Calculations on the 151Eu Mössbauer spectrum of EuH2 [Pnma] with DFT (r2SCAN) yield a Eu IS vs. EuF3 of -9.8 mm/s, a Eu quadrupole interaction eQV_zz of -8.41 mm/s, a V_zz(Eu) of -6.69 ×10²¹ V/m² and an asymmetry parameter of the electric field gradient at Eu of 0.94.
With DFT (r2SCAN), we obtain for the 151Eu Mössbauer spectrum of EuPtAs [I41md] a Eu IS vs. EuF3 of -8.9 mm/s.
With DFT (r2SCAN), we obtain for 151Eu Mössbauer spectroscopy of EuMn2O5 [Pbam, no. 55] a Eu IS vs. EuF3 of -0.1 mm/s.
Calculations on the 151Eu Mössbauer spectrum of BaEuCu2Te2F2 [P4mm] with DFT (r2SCAN) yield a Eu IS vs. EuF3 of -14.3 mm/s, a Eu quadrupole interaction eQV_zz of 9.37 mm/s, a V_zz(Eu) of 7.46 ×10²¹ V/m² and an asymmetry parameter of the electric field gradient at Eu of 0.00.
Calculations on 151Eu Mössbauer spectroscopy of EuBr3·6H2O [P2/c, no. 13] with r2SCAN+rVV10 yield a Eu IS vs. EuF3 of 0.7 mm/s.
Calculations on 151Eu Mössbauer spectroscopy of Ca2EuRuO6 [Pc, no. 7] with DFT (r2SCAN) yield a Eu IS vs. EuF3 of 0.0 mm/s.
With DFT (r2SCAN), we obtain for the 151Eu Mössbauer spectrum of Eu2VO4 [C2/m] a Eu IS vs. EuF3 of -8.7 mm/s.
Calculations on 151Eu Mössbauer spectroscopy of Sr2EuCu2NbO8 [I4/mcm, no. 140] with DFT (r2SCAN) yield a Eu IS vs. EuF3 of 0.4 mm/s.
Calculations on 151Eu Mössbauer spectroscopy of FrEuSb [P4/nmm, no. 129] with r2SCAN+rVV10 yield a Eu IS vs. EuF3 of -9.6 mm/s, a Eu quadrupole interaction eQV_zz of 8.58 mm/s, a V_zz(Eu) of 6.83 ×10²¹ V/m² and an asymmetry parameter of the electric field gradient at Eu of 0.00.
With DFT (r2SCAN), we obtain for 151Eu Mössbauer spectroscopy of EuPtGe [P213, no. 198] a Eu IS vs. EuF3 of -9.2 mm/s, a Eu quadrupole interaction eQV_zz of 5.36 mm/s, a V_zz(Eu) of 4.27 ×10²¹ V/m² and an asymmetry parameter of the electric field gradient at Eu of 0.00.
With DFT (r2SCAN), we obtain for 151Eu Mössbauer spectroscopy of EuPdIn2 [Cmcm, no. 63] a Eu IS vs. EuF3 of -8.7 mm/s, a Eu quadrupole interaction eQV_zz of 11.90 mm/s, a V_zz(Eu) of 9.47 ×10²¹ V/m² and an asymmetry parameter of the electric field gradient at Eu of 0.40.
With DFT (r2SCAN), we obtain for 151Eu Mössbauer spectroscopy of K3EuGe3O8(OH)2 [Pnma, no. 62] a Eu IS vs. EuF3 of 2.2 mm/s.
With r2SCAN+rVV10, we obtain for 151Eu Mössbauer spectroscopy of EuNb6Cl18 [R-3, no. 148] a Eu IS vs. EuF3 of -7.6 mm/s.
Calculations on the 151Eu Mössbauer spectrum of K4EuP2S8 [Ibam] with r2SCAN+rVV10 yield a Eu IS vs. EuF3 of -13.2 mm/s, a Eu quadrupole interaction eQV_zz of 4.91 mm/s, a V_zz(Eu) of 3.90 ×10²¹ V/m² and an asymmetry parameter of the electric field gradient at Eu of 0.56.
Calculations on 151Eu Mössbauer spectroscopy of Eu2ZnGa [Fm-3m, no. 225] with DFT (r2SCAN) yield a Eu IS vs. EuF3 of -6.4 mm/s, a Eu quadrupole interaction eQV_zz of 1.73 mm/s, a V_zz(Eu) of 1.38 ×10²¹ V/m² and an asymmetry parameter of the electric field gradient at Eu of 0.00.
Calculations on 151Eu Mössbauer spectroscopy of BaEuCu2Sb2 [P-3m1, no. 164] with r2SCAN+rVV10 yield a Eu IS vs. EuF3 of -10.3 mm/s, a Eu quadrupole interaction eQV_zz of -0.68 mm/s, a V_zz(Eu) of -0.54 ×10²¹ V/m² and an asymmetry parameter of the electric field gradient at Eu of 0.00.